Computed values

According to LAK, a free-standing 2D crystal of platinum selenide (PtSe2) (εyy = +1%, other strain components zero, y in-plane and ⊥ shortest lattice vector) (remark: doubtful) has a me* of 0.32 m₀.
At the PBE level, barium lead tin oxide (BaPbSn2O6) [No. 38] shows a me* of 0.22 m₀.
At the PBEsol level, La2O2Se [P-3m1] (-0.5% biaxial strain in the (10-10) plane) (remark: doubtful) shows a me* of 0.85 m₀.
According to r2SCAN, SrCaTi2O6 [Fm-3m] has a me* of 0.59 m₀.
At the PW91 level, barium lanthanum niobium oxide (Ba2LaNbO6) [No. 12] shows a me* of 0.77 m₀.
According to PBEsol, calcium zinc oxide (Ca2ZnO3) [No. 71] has a me* of 0.34 m₀.
At the GFN1-xTB (tight binding) level, a free-standing 2D crystal of Mo3S5Te (+2% equibiaxial in-plane strain) shows a me* of 0.57 m₀.
According to PBE, ordered In0.25Sc0.25Al0.5N [No. 156] (+2% equibiaxial strain in (10-10), other strain components zero) has a me* of 0.25 m₀.
According to PBE, cubic PbZrO3 [Pm-3m] has a me* of 0.28 m₀.
At the r2SCAN level, calcium zinc oxide (CaZn3O4) [No. 121] (+1% [100] uniaxial strain) shows a me* of 0.28 m₀.
According to r2SCAN, vanadium cobalt silicide (VCoSi) [No. 216] has a me* of 0.39 m₀.
At the GLLB-SC level, PbHgSSe [No. 25] shows a me* of 0.28 m₀.